First-principles data

With PBEsol, we obtain for V$_{2}$SrO$_{6}$ (C2/m, monoclinic) a wavenumber of the lowest-lying optical phonon at the Brillouin zone centre (negative if imaginary) of 75.20 cm⁻¹, a mean clamped-ion dielectric constant of 3.641 and a directionally averaged long-wavelength refractive index of 1.908.

With HSE06, we obtain for CuCo$_{2}$Nb (Fm-3m, cubic) ((001) biaxial strain, ε$_{∥}$ = +1.5%, ε$_{⊥}$ = 0) a wavenumber of the lowest-lying optical phonon at the Brillouin zone centre (negative if imaginary) of 196.3 cm⁻¹.

Calculations on ScGa$_{3}$Zn$_{2}$O$_{8}$ (R-3m, rhombohedral) (constrained to the Zn$_{2}$Ga$_{3}$AlO$_{8}$ lattice) with PBEsol yield a wavenumber of the lowest-lying optical phonon at the Brillouin zone centre (negative if imaginary) of 109.7 cm⁻¹, a mean clamped-ion dielectric constant of 4.264, a directionally averaged long-wavelength refractive index of 2.065 and a birefringence n$_{∥}$ − n$_{⊥}$ relative to the optic axis of 0.018.

Calculations on WAlO4 (Cmmm) with vdW-DF2 yield a wavenumber of the lowest-lying optical phonon at the Brillouin zone centre (negative if imaginary) of 157.5 cm⁻¹.